crystal; space group; system; functional; remark; result; experimental value
Ti₂WCo₆Ni₃; R3m, #160; -; r2SCAN; -; "calculated density 9.957 g/cm³; average nearest-neighbor distance 2.441 angstrom; lattice parameter a 5.046 angstrom; cell length c 18.36 angstrom; average distance from the W site to its 12 nearest neighbors 2.528 angstrom"; -
rosiaite (lead metaantimonate); -; -; HSE06; -; "calculated density 6.825 g/cm³; average nearest-neighbor distance 2.059 angstrom; lattice parameter a 5.310 angstrom; cell length c 5.448 angstrom; average distance from the Sb site to its 6 nearest neighbors 1.993 angstrom"; a = 5.298, c = 5.375 Å (hexagonal, X-ray diffraction)
Au4Pt3; Imm2; -; PBEsol; -; "calculated density 20.24 g/cm³; average nearest-neighbor distance 2.794 angstrom; lattice parameter a 2.821 angstrom; b 4.018 angstrom; cell length c 19.88 angstrom; average distance from the Au site to its 12 nearest neighbors 2.842 angstrom"; -
W₂Ag; Fmmm, #69; -; r2SCAN; -; "calculated density 16.08 g/cm³; average nearest-neighbor distance 2.714 angstrom; lattice parameter a 3.182 angstrom; b 4.404 angstrom; cell length c 14.02 angstrom; average distance from the W site to its 14 nearest neighbors 2.941 angstrom"; -
W₃CrO₁₂; Cm, #8; -; r2SCAN; -; "calculated density 6.017 g/cm³; average nearest-neighbor distance 1.756 angstrom; angle between the a and c axes of the conventional cell 90.42 degrees; shortest center-to-vertex distance in the O coordination polyhedron 1.601 angstrom"; -
PtNi₂Si₆; I4/mmm, #139; -; r2SCAN; -; "calculated density 6.342 g/cm³; average nearest-neighbor distance 2.361 angstrom; lattice parameter a 3.881 angstrom; cell length c 16.73 angstrom; average distance from the Pt site to its 8 nearest neighbors 2.481 angstrom"; -
Hf₂NbMn₃; R3̄m, #166; -; r2SCAN; -; "calculated density 10.51 g/cm³; average nearest-neighbor distance 2.664 angstrom; lattice parameter a 5.277 angstrom; cell length c 12.09 angstrom; average distance from the Nb site to its 6 nearest neighbors 2.525 angstrom"; -
ordered InAs₀.₃₇₅Sb₀.₆₂₅; C222, #21; -; r2SCAN; -; "calculated density 7.045 g/cm³; average nearest-neighbor distance 2.922 angstrom; lattice parameter a 3.216 angstrom; b 8.001 angstrom; cell length c 32.11 angstrom; average distance from the As site to its 4 nearest neighbors 2.841 angstrom"; -
Ti₃Se₄Te₂; P6̄m2, #187; -; r2SCAN+D3(BJ); -; "calculated density 5.384 g/cm³; average nearest-neighbor distance 2.641 angstrom; lattice parameter a 3.556 angstrom; cell length c 20.13 angstrom; average distance from the Ti site to its 6 nearest neighbors 2.643 angstrom"; -
FeCo₃Pd; P1̄, #2; ordered P1̄ structure with 75% unlike-atom pairs; PBEsol; -; "calculated density 9.755 g/cm³; average nearest-neighbor distance 2.458 angstrom"; -
ScVCu4Ga2; P4/mmm; -; PBEsol; not the ground state; "calculated density 7.340 g/cm³; average nearest-neighbor distance 2.597 angstrom; lattice parameter a 4.056 angstrom; cell length c 6.732 angstrom; average distance from the V site to its 14 nearest neighbors 2.854 angstrom"; -
ZrRhGa; P6̄2m, #189; -; r2SCAN; -; "calculated density 8.658 g/cm³; average nearest-neighbor distance 2.668 angstrom; shortest Rh–X distance (X any atom) 2.581 angstrom"; -
AlAs₂GaN₄; I4̄, #82; -; r2SCAN; -; "calculated density 4.797 g/cm³; average nearest-neighbor distance 1.971 angstrom; lattice parameter a 4.772 angstrom; cell length c 9.201 angstrom; average distance from the As site to its 4 nearest neighbors 2.173 angstrom"; -
TiMo₂SSe₅; P3m1, #156; -; r2SCAN+rVV10; -; "calculated density 5.992 g/cm³; average nearest-neighbor distance 2.516 angstrom; lattice parameter a 3.389 angstrom; cell length c 18.57 angstrom; average distance from the Mo site to its 6 nearest neighbors 2.526 angstrom"; -
neodymium gallate; Pm3̄m, #221; -; PBEsol; -; "calculated density 7.767 g/cm³; average nearest-neighbor distance 2.071 angstrom; lattice parameter a 3.826 angstrom; average distance from the Nd site to its 12 nearest neighbors 2.705 angstrom"; NdGaO3 (orthorhombic, Pnma): density = 7.57 g/cm³ (single crystal)
Ti₂Ir₂Co₂MgGa; P4̄m2, #115; -; r2SCAN; -; "calculated density 10.46 g/cm³; average nearest-neighbor distance 2.605 angstrom; lattice parameter a 4.268 angstrom; cell length c 6.030 angstrom; average distance from the Mg site to its 8 nearest neighbors 2.628 angstrom"; -